Relaxed structures from a DFT study of interstitial H near the interface of ZrO2/SiO2 on Si(001)

They can include metastable forms and reference structures, such as a clean host or a free molecule. Learned potentials proposed many of the starting structures, and made any amorphous part.

A periodic cell (H9O260Si244Zr66, charge -1), relaxed in HSE06:
579
Lattice="10.8885 10.8885 0 -10.8885 10.8885 0 1.0815 -0.3679 38.1182" pbc="T T T"
O -7.761 8.228 0.032
O 3.142 8.282 0.011
O -7.934 13.617 0.213
O -2.489 18.963 0.239
O -2.438 8.114 0.299
Si -1.328 9.302 0.292
O 2.912 13.573 0.317
Si 4.111 14.674 0.343
Si -6.769 14.755 0.304
Si -1.334 20.103 0.281
Si 2.105 7.078 0.382
Si 1.711 1.711 0.474
Si -6.676 9.363 0.486
Si 4.238 9.377 0.532
Si -3.64 17.852 0.511
Si 2.063 17.968 0.484
Si -3.545 6.966 0.605
Si 1.814 12.407 0.641
Si 7.658 12.646 0.628
Si -3.252 12.718 0.566
Si -1.557 14.447 0.576
Si -1.583 3.556 0.699
Si 0.351 8.168 1.575
Si 0.321 19.052 1.644
Si 3.103 5.466 1.735
Si -7.953 10.925 1.675
Si -2.338 10.916 1.739
Si 5.791 13.625 1.692
Si -5.115 13.664 1.656
Si 3.114 16.322 1.744
Si -5.15 8.174 1.813
Si 5.745 8.165 1.839
Si 8.602 10.86 1.771
Si -2.474 16.245 1.767
Si 0.217 2.729 1.928
Si -2.448 5.367 1.891
Si 3.04 10.861 1.866
Si 0.212 13.582 1.855
Si -0.978 6.801 3.048
Si -6.507 12.264 3.007
Si -1.031 17.652 3.029
Si 1.663 4.153 3.112
Si -9.268 9.543 3.069
Si 1.622 9.481 3.108
Si -3.762 9.571 3.092
Si 7.145 9.55 3.118
Si 4.447 12.259 3.111
Si 1.65 15.002 3.083
Si -3.863 4.076 3.204
Si -6.463 6.773 3.164
Si 4.418 6.775 3.178
Si -1.031 12.174 3.224
Si -3.857 14.982 3.159
Si -0.999 1.259 3.253
Si -7.892 8.166 4.428
Si -2.389 8.158 4.41
Si -5.172 10.906 4.427
Si -7.858 13.617 4.414
Si 3.023 13.615 4.432
Si -2.389 19.019 4.429
Si -2.444 2.677 4.487
Si 0.315 5.477 4.492
Si 3.001 8.143 4.474
Si 0.328 10.826 4.541
Si 5.768 10.888 4.488
Si -2.46 13.583 4.47
Si 0.296 16.336 4.459
Si -5.161 5.439 4.573
Si -10.536 10.823 4.573
Si -5.148 16.324 4.559
Si -1.067 4.076 5.813
Si -3.748 6.819 5.832
Si -6.522 9.527 5.798
Si -1.072 9.485 5.846
Si 4.376 9.519 5.824
Si -3.825 12.24 5.822
Si 1.688 12.242 5.829
Si -9.186 12.257 5.837
Si -6.54 14.95 5.844
Si -1.077 14.959 5.809
Si -3.754 17.697 5.847
Si 1.642 17.703 5.809
Si 1.656 6.809 5.859
Si 7.097 12.234 5.864
Si 4.335 14.957 5.855
Si -1.061 20.358 5.851
Si 0.297 2.713 7.179
Si -2.42 5.43 7.199
Si 3.002 5.437 7.194
Si 0.282 8.139 7.215
Si -5.149 8.171 7.172
Si 5.742 8.161 7.193
Si -7.856 10.886 7.204
Si -2.451 10.87 7.159
Si 3.027 10.885 7.206
Si 8.462 10.856 7.182
Si -5.172 13.595 7.188
Si 0.288 13.595 7.172
Si 5.716 13.599 7.191
Si -2.42 16.311 7.206
Si 2.984 16.343 7.179
Si 0.29 19.013 7.211
Si -1.084 1.344 8.53
Si -3.816 4.068 8.541
Si 1.638 4.091 8.543
Si -6.523 6.796 8.53
Si 4.371 6.786 8.547
Si -9.242 9.508 8.539
Si -3.792 9.528 8.541
Si 1.642 9.511 8.546
Si -1.1 12.232 8.519
Si -3.816 14.95 8.544
Si 1.63 14.984 8.53
Si -1.077 6.788 8.579
Si 7.104 9.523 8.553
Si -6.501 12.247 8.571
Si 4.384 12.25 8.568
Si -1.074 17.671 8.58
Si 0.245 -0.046 9.88
Si -2.473 2.687 9.897
Si 3.02 2.756 9.89
Si -5.176 5.427 9.904
Si 0.275 5.42 9.928
Si 5.718 5.419 9.913
Si 8.435 8.15 9.928
Si -7.868 8.161 9.903
Si -2.459 8.156 9.92
Si 3.017 8.159 9.905
Si 0.235 10.847 9.874
Si -5.128 10.888 9.914
Si 5.76 10.89 9.911
Si -2.474 13.572 9.9
Si 3.016 13.652 9.881
Si 0.274 16.304 9.928
Si 1.627 1.355 11.127
Si 1.622 12.249 11.119
Si -1.143 4.066 11.239
Si -6.472 9.516 11.243
Si 4.415 9.518 11.239
Si -1.144 14.952 11.24
Si 4.378 4.082 11.32
Si -3.842 6.799 11.262
Si 1.643 6.799 11.261
Si 7.05 6.794 11.269
Si -1.123 9.517 11.307
Si 9.769 9.515 11.31
Si -3.802 12.225 11.332
Si 7.086 12.228 11.328
Si 4.375 14.975 11.314
Si 1.646 17.687 11.257
Si 3.025 10.954 12.447
Si 0.225 2.631 12.477
Si -7.859 10.951 12.455
Si 0.225 13.519 12.477
Si -2.497 5.443 12.616
Si 3.017 5.492 12.649
Si 0.272 8.146 12.621
Si -2.495 16.325 12.621
Si 3.017 16.382 12.649
Si 0.275 19.031 12.621
Si -5.155 8.158 12.676
Si 5.732 8.16 12.671
Si -2.505 10.824 12.739
Si 8.382 10.826 12.737
Si -5.156 13.592 12.708
Si 5.73 13.595 12.701
Si 1.576 14.912 13.749
Si 1.577 4.023 13.75
Si -9.17 9.579 13.782
Si 1.717 9.583 13.779
Si -1.112 6.796 13.977
Si -6.559 12.185 13.986
Si -1.06 12.191 13.968
Si 4.327 12.186 13.979
Si 9.827 12.192 13.969
Si -1.111 17.68 13.976
Si -3.832 4.108 14.065
Si -6.592 6.907 14.091
Si 4.296 6.909 14.085
Si -3.829 14.991 14.072
Si -3.839 9.457 14.192
Si 7.047 9.458 14.188
Si 2.655 2.496 15.114
Si 0.088 5.156 15.113
Si 2.656 13.385 15.113
Si 0.087 16.041 15.115
Si 0.599 0.155 15.192
Si -2.129 2.948 15.232
Si 0.6 11.045 15.192
Si -2.126 13.828 15.239
Si -7.567 8.761 15.268
Si 3.315 8.758 15.267
Si -5.742 10.38 15.28
Si 5.141 10.38 15.276
Si -5.001 5.747 15.361
Si 5.887 5.75 15.353
Si -2.612 7.824 15.508
Si 8.275 7.824 15.5
O 1.603 1.36 15.629
O 1.605 12.249 15.632
O -1.006 4.058 15.703
O -1.004 14.94 15.708
O -3.788 6.74 15.807
O 7.099 6.742 15.807
H 0.87 5.775 16.203
H 0.873 16.662 16.202
O 3.038 3.306 16.464
O 3.044 14.199 16.461
O 0.344 10.219 16.585
O -2.693 13.06 16.564
O 8.184 13.081 16.558
O 0.348 21.109 16.587
O 5.125 5.392 16.745
O 2.521 8.636 16.728
H -5.454 10.798 16.681
H 5.431 10.803 16.676
O 2.535 19.535 16.733
O 5.138 16.281 16.761
O -1.953 8.095 16.991
O -1.947 18.989 16.978
Si 1.309 9.346 17.574
Si 1.316 20.236 17.573
O -4.422 14.423 17.903
O 6.471 14.43 17.941
Si 2.573 3.374 18.012
O -0.84 5.922 18.034
Si 2.572 14.267 18.007
O -0.849 16.808 18.02
O 1.062 3.99 18.144
Si -3.035 13.602 18.054
Si 7.861 13.608 18.055
O 1.058 14.879 18.13
Si 5.308 4.631 18.152
Si -1.089 7.508 18.246
Si 5.309 15.526 18.173
Si -1.081 18.398 18.23
O 0.367 19.118 18.248
O 0.353 8.242 18.264
O -1.673 3.491 18.532
O -1.682 14.379 18.53
O -8.253 12.788 18.638
O 2.628 12.791 18.629
O 3.822 4.198 18.662
Si -0.396 4.505 18.705
O -8.915 10.258 18.733
O 1.979 10.258 18.724
O 3.818 15.089 18.666
Si -0.401 15.393 18.691
O -3.451 12.412 19.037
O 7.465 12.396 19.017
O 5.927 5.55 19.325
O -4.974 5.56 19.354
Si -8.849 11.637 19.586
Si 2.033 11.639 19.576
O -1.861 18.652 19.649
O -1.881 7.744 19.665
O 0.517 12.106 19.938
O 0.53 1.229 19.957
O -4.296 10.109 20.037
O 6.61 10.106 20.019
O -0.209 4.746 20.279
Si 7.503 11.445 20.311
Si -3.405 11.45 20.325
O -0.209 15.636 20.263
O -1.817 11.135 20.506
O 9.089 11.135 20.519
Si -4.564 5.201 20.883
O -7.982 11.463 20.928
O 2.897 11.478 20.92
Si -4.572 16.086 20.86
Si -0.535 1.021 21.132
Si -0.546 11.902 21.114
O -3.129 15.441 21.149
O -3.12 4.551 21.156
Si -1.74 7.992 21.27
Zr 5.921 8.828 21.346
Si -1.719 18.895 21.253
Zr -4.968 8.826 21.369
O 6.297 6.674 21.537
O -5.678 15.059 21.484
O 5.23 15.058 21.517
O -4.588 6.669 21.579
O -0.574 8.958 21.64
O -0.555 19.853 21.647
O 3.183 5.761 21.719
O -3.866 12.104 21.718
O 7.032 12.112 21.694
O 3.207 16.655 21.763
O -0.906 2.41 21.943
Zr -1.224 4.467 21.893
O 4.071 8.241 21.886
O -0.91 13.296 21.922
Zr -1.228 15.35 21.872
O -6.806 8.241 21.954
O 7.809 8.578 22.031
O -1.622 6.595 22.133
O -3.087 8.578 22.064
O -1.607 17.486 22.099
O 2.787 3.146 22.214
Si 3.817 4.369 22.248
O 1.485 7.693 22.204
O 2.799 14.053 22.237
O 1.496 18.575 22.246
Si 3.844 15.265 22.291
Si 2.956 7.195 22.413
O 0.099 11.166 22.405
O 11.008 11.179 22.423
Si 2.966 18.08 22.469
O 5.313 10.309 22.617
O -5.551 10.284 22.666
Zr 3.092 11.934 22.844
Zr -7.804 11.932 22.851
O 0.33 4.791 23.238
Zr 0.63 9.224 23.187
O 0.328 15.694 23.206
Zr 0.642 20.122 23.205
O 2.521 9.957 23.34
Zr -3.372 6.65 23.414
Zr 7.524 6.653 23.356
O -8.355 9.962 23.367
Zr -4.366 11.763 23.624
Zr 6.518 11.775 23.59
O 4.837 12.869 23.645
O -6.063 12.846 23.662
O 1.543 1.83 23.83
O 1.532 12.709 23.794
O 3.781 4.598 23.901
O 3.795 15.486 23.942
O -4.484 15.93 23.884
O -2.098 4.88 24.012
O -4.482 5.043 23.951
Zr -0.525 12.428 24.033
O -2.099 15.788 23.981
Zr -0.517 1.551 24.056
O 3.291 7.214 24.077
O -5.063 7.633 24.144
O 5.822 7.652 24.059
O -2.543 12.91 24.073
O 8.351 12.904 24.088
O 3.292 18.101 24.132
Zr -6.507 9.212 24.232
Zr 4.378 9.223 24.183
Zr 1.776 14.723 24.238
Zr 1.79 3.837 24.267
O 0.505 7.823 24.733
Zr -0.539 6.024 24.836
O -0.345 10.623 24.832
O 10.569 10.629 24.84
Zr -0.529 16.95 24.777
O -2.235 18.379 24.808
O 0.517 18.741 24.759
O -2.24 7.435 24.895
O 6.16 10.189 24.941
Zr 4.965 5.961 25.031
O -4.722 10.177 24.999
O 3.655 11.241 25.113
Zr -3.444 14.539 25.107
Zr 7.444 14.527 25.144
Zr 4.962 16.838 25.12
O -7.237 11.233 25.166
O 0.036 13.952 25.326
O 0.039 3.074 25.369
O 1.316 5.488 25.544
O 1.295 16.38 25.527
O -4.376 12.603 25.62
O 6.508 12.596 25.612
Zr -6.41 13.109 25.82
Zr 4.46 13.126 25.805
O 2.648 3.03 26.011
O 2.631 13.913 25.968
O -5.361 14.939 25.997
Zr 2.087 7.326 26.08
O -7.242 8.776 26.123
O 3.632 8.784 26.061
O 5.518 14.919 26.053
Zr 2.084 18.19 26.135
O 6.611 6.321 26.37
O -4.269 6.286 26.478
O 3.71 6.041 26.58
O 8.497 9.813 26.587
O -1.208 16.92 26.632
O 3.677 16.916 26.64
O -1.164 5.989 26.712
O -2.363 9.736 26.658
Zr 8.204 7.639 26.817
Zr 6.717 10.719 26.833
Zr -2.655 7.564 26.923
Zr -0.453 10.439 26.913
Zr 10.43 10.397 26.904
Zr -4.156 10.626 26.895
O 1.379 0.787 26.978
O -2.987 3.759 27.042
O 1.197 9.128 26.951
Zr -7.947 10.479 27.005
Zr 2.953 10.484 26.963
O 1.377 11.67 26.958
O -2.981 14.696 27.008
O 1.228 20.022 26.972
O 9.841 12.334 27.184
O -1.064 12.356 27.172
Zr 0.85 13.611 27.245
Zr 0.852 2.727 27.284
O 4.601 11.814 27.424
O -6.256 11.791 27.454
O 6.359 8.904 27.636
O -4.495 8.833 27.74
Zr 6.408 15.805 28.043
Zr -4.49 15.861 27.95
O -0.973 18.912 28.012
O 1.864 6.892 28.114
O -0.967 7.904 28.161
O -0.567 14.831 28.243
O 1.802 17.744 28.172
O -0.596 3.918 28.345
O -3.722 12.027 28.299
O 7.134 12.048 28.319
O 2.17 14.599 28.431
O 2.125 3.832 28.459
Zr -2.1 13.433 28.521
Zr 8.777 13.371 28.536
O -6.099 14.582 28.49
Zr 3.302 5.494 28.595
O 4.821 14.564 28.597
O -2.958 17.16 28.562
O -2.906 6.153 28.688
Zr 3.263 16.314 28.704
Zr -1.028 16.8 28.767
Zr -0.963 5.875 28.89
O 5.133 6.457 28.933
O 2.854 9.639 28.867
O -5.771 6.375 29.004
O -8.167 9.7 28.965
O -0.308 10.306 28.994
O 10.58 10.341 29.002
Zr 0.83 8.525 29.058
Zr 0.785 19.41 29.079
Zr -5.411 12.796 29.28
Zr 5.45 12.749 29.395
O 0.863 1.906 29.506
Zr 5.626 8.452 29.478
O 0.759 12.73 29.508
O -3.772 14.345 29.478
Zr -5.257 8.323 29.589
O 7.201 14.352 29.581
O -5.607 10.457 29.848
O 5.254 10.59 29.808
O -7.265 12.409 30.015
O 3.556 12.429 30.066
O 0.265 6.923 30.215
O 0.019 17.884 30.185
Zr 2.294 3.014 30.355
O -1.804 12.776 30.4
O 9.203 12.755 30.404
Zr 2.161 13.902 30.387
O 2.954 5.111 30.509
O 7.255 8.41 30.469
O 2.692 15.921 30.513
O -3.643 8.187 30.554
O -1.635 15.637 30.583
Zr -7.415 10.339 30.676
Zr 3.359 10.389 30.654
Zr -0.132 11.384 30.745
Zr 10.838 11.4 30.695
O 1.258 9.439 30.907
O -1.429 4.668 31.015
O -6.7 8.423 31.047
O 4.331 8.587 31.049
O 0.944 20.225 31.003
O -1.235 8.813 31.43
O -5.217 13.442 31.364
O 5.663 13.522 31.462
Zr -3.208 14.13 31.514
Zr 7.796 14.178 31.566
O 0.636 14.556 31.613
O 1.87 0.875 31.808
O 1.032 3.843 31.779
Si -2.764 8.582 31.841
Si -0.673 15.465 31.837
O 1.781 11.822 31.865
Si 7.598 8.527 32.04
Si -0.337 4.597 32.191
Zr 0.421 7.986 32.222
O -3.957 15.895 32.209
O 3.402 3.386 32.306
O 9.047 7.944 32.29
O 9.835 10.916 32.345
Zr 0.154 18.782 32.257
O -3.819 4.897 32.413
O 2.426 7.291 32.4
O 3.241 14.358 32.412
O -3.345 9.953 32.459
O -1.024 11.297 32.528
Zr 2.532 5.264 32.609
O 7.368 10.037 32.558
O -0.071 16.72 32.638
O 2.152 17.804 32.634
Si -6.153 13.484 32.7
Si 4.64 13.59 32.739
O 0.277 5.975 32.766
O 6.386 7.676 32.819
O -3.306 12.588 32.765
O 7.858 12.645 32.815
O -2.836 7.332 32.857
O -7.801 9.82 32.88
O 3.09 9.895 32.902
O -1.63 14.668 32.927
O -6.687 11.987 33.05
O 4.133 12.068 33
O 4.63 6.016 33.063
Zr 4.083 8.088 33.104
Si -2.531 11.219 33.089
Si 8.427 11.165 33.082
Zr 1.835 15.749 33.111
Si 6.261 6.031 33.207
Zr -7.115 7.875 33.17
Si -8.203 11.36 33.176
Si 2.642 11.426 33.205
Si -3.928 6.215 33.328
O -5.405 6.87 33.278
O -0.925 3.689 33.416
O -5.472 14.207 34.002
O 0.187 8.746 34.053
O 5.298 14.194 34.101
O 0.203 19.588 34.078
O 0.501 14.673 34.326
O 1.948 0.787 34.545
Si -1.079 14.611 34.522
O 2.443 5.326 34.573
O 1.986 11.693 34.635
O 6.938 6.068 34.689
O -2.629 10.986 34.703
O 8.54 10.962 34.7
O 2.788 16.169 34.742
O -3.422 5.787 34.812
Si -0.596 3.519 35.022
O 3.523 7.703 34.983
O 3.259 18.678 35.107
O -1.84 13.385 35.235
O -1.642 15.893 35.3
O 0.932 3.013 35.36
O -1.746 18.457 35.456
Si -0.189 18.98 35.511
O -1.606 2.427 35.58
O 3.648 2.443 35.581
Si 2.539 6.56 35.608
O -1.519 7.481 35.58
Si -0.076 8.224 35.557
O 6.726 12.628 35.634
Si 5.42 13.547 35.593
Si -5.657 13.719 35.56
Si -2.628 17.107 35.63
Si 2.114 1.928 35.691
O -1 4.933 35.68
Si -2.892 12.228 35.685
O -4.487 12.604 35.717
Si 2.424 17.424 35.701
O 0.817 17.716 35.727
Si -2.192 6.04 35.814
Si 8.236 12.118 35.773
O 4.148 12.577 35.762
O 1.074 7.159 35.912
Si 2.557 12.426 35.98
H 1.903 13.718 36.155
O -0.036 9.29 36.818
O -5.4 14.73 36.823
O 0.026 19.995 36.798
O 5.5 14.581 36.86
O 1.997 1.215 37.146
O 2.964 5.974 37.069
O -2.516 11.799 37.186
O 2.729 16.914 37.203
O -3.136 17.012 37.174
O -2.869 5.95 37.287
O 2.334 11.505 37.305
O 8.431 11.594 37.281
H -0.049 14.452 37.321
H -4.953 9.571 37.394
H 0.022 3.611 37.508
H 5.961 9.649 37.473
